Simulation summary

AlPt₂Pd₂ (space group C2/m, no. 12), using the Ni₂Pt₂Al cell parameters by EAM (force field) (remark: without LO-TO splitting) => highest-frequency Γ mode without LO–TO splitting 337 cm⁻¹
Hg3Be5S5Se3 (space group P3m1) by r2SCAN meta-GGA (remark: without LO-TO splitting) => highest-frequency Γ mode without LO–TO splitting 632 cm⁻¹